Simulation summary

crystal	space group	system	method	remark	formation energy [eV]
tetragonal MnCo2Al	P4/mmm	neutral Al-site vacancy, 32-atom cell, μ_i = μ_i(pure element)	GGA-PBEsol	-	4.26
In3Se2S	P3m1	neutral Se vacancy (site 1 of 4), 48-atom cell, from the pure elements	rVV10	-	2.14
InScO3	R3m	neutral Sc vacancy, 35-atom cell, from the pure elements	r²SCAN	-	13.95
SrCr2As2	I4/mmm	neutral Cr interstitial, 25-atom cell, from the pure elements	PET-OMat-S (machine-learned potential)	not the ground state	2.40
cubic SrPd4In	F-43m	neutral Pd-on-In antisite, 24-atom cell, μ_i = μ_i(pure element)	WC	doubtful: it includes the strain energy of another functional's geometry	1.49
triclinic InNH5OF4	P-1	neutral H-site vacancy (site 2 of 5), 24-atom cell, μ_i = μ_i(pure element)	GGA-PBEsol	-	3.74
cubic RuRhZnSn	F-43m	neutral Sn-site vacancy, 32-atom cell, μ_i = μ_i(pure element)	r²SCAN	doubtful	4.16
KAuS3	C2/c	neutral K vacancy, 30-atom cell, from the pure elements	GGA-PBEsol	-	3.12
Ga5Al3P2As6	Pm	neutral Ga-on-P antisite (next to 2 Al and 2 Ga), 32-atom cell, from the pure elements	GGA-PBEsol	doubtful	2.50
CaB2N4H16	C2/m	neutral B-on-N antisite, 69-atom cell, from the pure elements	LDA	doubtful: it includes the strain energy of another functional's geometry	0.66
Hg2Zn3Se5	Cm	neutral Zn-on-Hg antisite (site 2 of 2), 30-atom cell, from the pure elements	r²SCAN+rVV10	-	-1.34
Hf6FeSe2	P31m	neutral Se vacancy, 27-atom cell, from the pure elements	r²SCAN	-	4.25
tetragonal LaYBC2	I4mm	neutral B-on-C antisite (site 2 of 2), 25-atom cell, μ_i = μ_i(pure element)	PET-OMAD-S (machine-learned potential)	-	0.55
cubic Ti2MoCu	Fm-3m	neutral Ti-site vacancy, 32-atom cell, μ_i = μ_i(pure element)	GGA-PBEsol	-	3.12
orthorhombic ordered Sn0.375Si0.125Ge0.5	Amm2	neutral Ge-site vacancy (site 3 of 3), 32-atom cell, μ_i = μ_i(pure element)	vdW-DF-cx	doubtful: it includes the strain energy of another functional's geometry	1.18
monoclinic Ga2Al2AsSb3	Cm	neutral Al-on-Ga antisite (site 4 of 4), 48-atom cell, μ_i = μ_i(pure element)	MS0	doubtful: it includes the strain energy of another functional's geometry	-0.23